{"compound": "ZrSn2SSe5", "space_group": "Cm", "system": "neutral antisite sulfur on the tin sublattice (next to 2 S and 4 Se), calculated in a cell of 27 atoms", "method": "HSE06+D3(BJ)", "computed widest gap near the Fermi level [eV]": 0.967, "computed gap between filled and empty levels [eV]": 0.967}
{"compound": "Ge4Sn4SeS3Te4", "space_group": "Pm", "method": "PBE0", "remark": "doubtful", "computed band gap [eV]": 1.03}